Computed values

C diffusion along the Σ3(111)[1-10] symmetric tilt GB in fcc Cu; r2SCAN (remark: this method missed its lab check); segregation energy referenced to the solute's lowest-energy site in bulk Cu (negative values favor segregation) -0.04 eV